Task: estimate the MACE-MPA-0 (machine-learned potential) result for Bi₂O₂Te (bismuth oxytelluride) [No. 139] (remark: without LO-TO splitting).
Answer: highest zone-center phonon frequency 398 cm⁻¹

Q: What does GFN1-xTB (tight binding) give for Al₆GaAs₅Sb₂ [No. 160]?
A: The volume is 23.1 Å³ per atom.

Task: estimate the r2SCAN result for Zn₄YMg [No. 191].
Answer: volume 18.2 Å³ per atom

Task: estimate the PET-OMat-S+D3(BJ) (machine-learned potential) result for PtO2 [P63mc] (-2% biaxial strain in the (0001) plane).
Answer: mean lattice thermal conductivity at 300 K 329.1 W/(m K), lattice thermal conductivity across the c axis at 300 K 492.5 W/(m K), lattice thermal conductivity along the c axis at 300 K 2.335 W/(m K) and mean lattice thermal conductivity at 300 K with a single isotope of each element 358.0 W/(m K)